Within DFT-r2SCAN, orthorhombic perovskite lanthanum gallium oxide is found to have a wavenumber of the most intense infrared band of 280 cm-1, an IIR of the strongest band of 644 km/mol, a total IR intensity of 4430 km/mol and a highest longitudinal-optic (LO) polar mode frequency of 656 cm-1.

Within DFT-r2SCAN, Sr₄Hf₃SnO₁₂ (P1̄, No. 2) (at a temperature of 300 K) is found to have a median mean free path Λ of thermal energy carriers of 26 nm, a median heat-carrier speed of 2.9 km/s and a median τph (heat carriers) of 8.4 ps.

Within r2SCAN+rVV10, MgIn4SnSe8 (R3m) is found to have a vibrational Helmholtz free energy at 50 K of 22 meV atom⁻¹, a vibrational Helmholtz free energy at 100 K of 16 meV atom⁻¹, a vibrational Helmholtz free energy at 200 K of -10 meV atom⁻¹, a vibrational Helmholtz free energy at 298 K of -48 meV atom⁻¹, a vibrational Helmholtz free energy at 600 K of -206 meV atom⁻¹ and a vibrational Helmholtz free energy at 1000 K of -477 meV atom⁻¹.

LaFeCoC₂ (I4̄m2, No. 119) was studied in DFT-r2SCAN, where its phonon energy at which the cumulative resistivity at 77 K reaches 50% of its total equals 14 meV.

Y₃ZrN₄ (Cmmm, No. 65) was studied in DFT-r2SCAN, where its phonon energy at which the cumulative resistivity at 77 K reaches 50% of its total equals 21 meV.

Within r2SCAN+rVV10, Zn₂GeTe₄ (I4̄2m, No. 121) is found to have an enthalpy of formation of -0.3 eV/atom.

Ba₂CuTeO₆ (I4/mmm, No. 139) was studied in r2SCAN and HSE06, where its wavenumber of the most intense infrared band equals 584 cm-1, its IIR of the strongest band equals 2441 km/mol, its total IR intensity equals 7665 km/mol and its highest longitudinal-optic (LO) polar mode frequency equals 712 cm-1.

Within r2SCAN+SOC, electrons in BaCaGeO4 (P21/m) is found to have a Seebeck coefficient at 300 K and a carrier concentration of 1e+18 cm⁻³ of -396 μV/K, a Seebeck coefficient at 300 K and a carrier concentration of 1e+19 cm⁻³ of -207 μV/K and a Seebeck coefficient at 300 K and a carrier concentration of 1e+20 cm⁻³ of -66 μV/K.

Within DFT-r2SCAN, CuAu₂F₈ (P2₁/c, No. 14) (at a temperature of 300 K) is found to have a 50% thermal conductivity accumulation frequency of 37 cm-1 and a 90% thermal conductivity accumulation frequency of 98 cm-1.

La2HfO5 (Pnma) (at 300 K) was studied in DFT-r2SCAN, where its upper cut-off frequency enclosing 50% of the integrated spectral thermal conductivity κ(ω) for 100 nm grains equals 77 cm-1 and its upper cut-off frequency enclosing 90% of the integrated spectral thermal conductivity κ(ω) for 100 nm grains equals 401 cm-1.

Within r2SCAN+U, SrMo₃(BO₃)₄ (P1, No. 1) is found to have an ω_max of 1445 cm-1, an ωLO,max at Γ of 1442 cm-1, an average phonon frequency of 521 cm-1, a TD derived from the average phonon frequency of 1000 K, a maximum phonon gap width Δω_max of 181 cm-1 and a vibrational energy at 0 K of 96.9 meV atom⁻¹.

Te₂SeO₇ (Pmn2₁, No. 31) was studied in r2SCAN and r2SCAN+rVV10 (remark: signs depend on the cell's orientation), where its lattice contribution to the linear electro-optic coefficient r33 equals 5.28 pm/V, its lattice contribution to the linear electro-optic coefficient r51 equals 4.48 pm/V, its lattice contribution to the linear electro-optic coefficient r23 equals -1.83 pm/V, its lattice contribution to the linear electro-optic coefficient r13 equals 0.69 pm/V and its lattice contribution to the linear electro-optic coefficient r42 equals -1.08 pm/V.